Computed values

| Crystal | Symmetry | Method | Lowest Γ-point phonon frequency excluding acoustic modes (imaginary reported as negative) [cm-1] |
|---|---|---|---|
| LiAgTa2S6 | R3 | r2SCAN | 47.80 |